Calculated properties

C4H9NS3 [P212121]
functional: DFT-LDA
electron effective mass m*: 1.76 m₀

BaAgAlF6 [P312], P = 1.5 GPa
functional: r2SCAN meta-GGA
electron effective mass m*: 0.61 m₀

HfW2Se8 [P-3m1]
functional: r2SCAN+D3(BJ)
remark: doubtful
electron effective mass m*: 0.74 m₀

In2Ga3Al2P7 [R3m], -1.5% uniaxial strain along [1-100]
functional: r2SCAN meta-GGA
electron effective mass m*: 0.38 m₀

Li2Ti7Nb6O30 [P3], -4.5% axial strain along [1-100] at fixed cross-section
functional: r2SCAN meta-GGA
remark: doubtful
electron effective mass m*: 2.98 m₀

HgN3 [P21/c], at 0.5 GPa
functional: r2SCAN+D3(BJ)
electron effective mass m*: 1.51 m₀

Pb2NiF6 [P-3m1], using the Ba2NiF6 cell parameters
functional: r2SCAN meta-GGA
electron effective mass m*: 1.20 m₀

Kr [P63/mmc]
functional: DFT-LDA
electron effective mass m*: 0.39 m₀
experiment: Kr (solid, Fm-3m): electron mass = 0.5 m_e (from Wannier series of methyl iodide impurity, impurity absorption spectra)

cubic Hf3N4 [I-43d]
functional: GGA-PBEsol
electron effective mass m*: 0.35 m₀

C9H11ClN2O [P-1], P = 1 GPa
functional: optB88-vdW
remark: doubtful
electron effective mass m*: 5.07 m₀

SrTiPb2O6 [F-43m]
functional: HSE06 hybrid DFT
electron effective mass m*: 0.36 m₀

Mo3WTe8 [Imm2], +0.75% biaxial strain in the (010) plane
functional: rev-vdW-DF2
remark: doubtful
electron effective mass m*: 0.50 m₀

C4Te6 [P21/c]
functional: HSE06+D3(BJ)
electron effective mass m*: 0.60 m₀

MgCdZnPbS4 [I-4]
functional: GGA-PBEsol
electron effective mass m*: 0.54 m₀

γ-WO3, +4.5% [010]/[001] shear strain
functional: HISS
electron effective mass m*: 0.44 m₀
experiment: unstrained WO3 (P21/c): electron mass = 0.9 m_e (298 K, approximate value)

C8H6Br4 [P-1]
functional: r2SCAN+D4
remark: doubtful
electron effective mass m*: 2.82 m₀

RbCl2 [I4/mmm], +3% (110) biaxial strain
functional: HISS
electron effective mass m*: 1.41 m₀

NaBiTi2O6 [R3], (0001) plane strained biaxially by +2.4%, remaining dimensions unchanged
functional: DFT-LDA
electron effective mass m*: 0.95 m₀

Sn2OF2 [P42/nmc]
functional: GGA-PBEsol
electron effective mass m*: 0.47 m₀

Cd3HgS2Te2 [Pmm2]
functional: r2SCAN meta-GGA
electron effective mass m*: 0.07 m₀

Sr3Ca5Ni2S12 [R32], -2.4% biaxial strain in the (11-20) plane
functional: vdW-DF3-opt2
remark: doubtful: the gap is so narrow that the bands may be inverted
electron effective mass m*: 0.54 m₀

Al2Ti2O7 [C2/c], +2.25% axial strain along [001] at fixed cross-section
functional: GGA-PBEsol
electron effective mass m*: 2.29 m₀

BaLuAgS3 [Cmcm], (001) plane strained biaxially by +1%, remaining dimensions unchanged
functional: r2SCAN meta-GGA
electron effective mass m*: 0.64 m₀

In2WO6 [C2/m]
functional: GGA-PBEsol
electron effective mass m*: 0.28 m₀